Calculated properties

Ir5Pd (P4/mmm)
functional: RPA@r²SCAN
formation energy: 0.02 eV atom⁻¹

PbHgSe2 (P3m1)
functional: r2SCAN meta-GGA
hole eff. mass (directional harmonic avg.): 0.682 mₑ